MgAl in Fd-3m / DFT (PBEsol) / lowest optical phonon at the zone centre (negative if imaginary): 163.0 cm⁻¹
ZrTiC2 in P4/mmm / PET-OMAD-S (machine-learned potential) / bulk modulus: 223 GPa
TiAgNiAl in P4mm / DFT (PBEsol) / Drude plasma energy (along c): 4.142 eV / resistivity times mean free path, ρλ (mean over directions): 8.051 10⁻¹⁶ Ω m² / resistivity times mean free path, ρλ (in the basal plane): 6.680 10⁻¹⁶ Ω m² / resistivity times mean free path, ρλ (along c): 13.65 10⁻¹⁶ Ω m²
Ca3NSb in Pm-3m, +3.6% uniaxial strain along [001] / hybrid DFT (HSE06) / calculated smallest direct gap: 1.018 eV